Computed values

Task: estimate the HSE result for cubic Bi2Ti2O7 [Fd-3m].
Answer: net magnetization 0.00 μB per atom

Q: What does r²SCAN give for trigonal TaFe4Ir [P3m1]?
A: The net magnetization is 1.72 μB per atom.

Q: What does r²SCAN+rVV10 give for monoclinic Ag2HgSiTe3S [Cm]?
A: The net magnetization is 0.00 μB per atom.

Q: What does r²SCAN+U+rVV10 give for monoclinic Ag2CuCoO4 [P2/m]?
A: The net magnetization is 0.00 μB per atom.

Task: estimate the r²SCAN result for rhombohedral Sc(OH)3 [R-3].
Answer: net magnetization 0.00 μB per atom

Task: estimate the r²SCAN result for orthorhombic Pb15TiO17 [Pmm2].
Answer: net magnetization 0.00 μB per atom

Task: estimate the r²SCAN result for rhombohedral Y2Hf2N3 [R-3m] (remark: the magnetic order is undecided).
Answer: net magnetization 0.07 μB per atom

Q: What does r²SCAN give for RbPd4Sb12 [Im-3]?
A: The net magnetization is 0.00 μB per atom.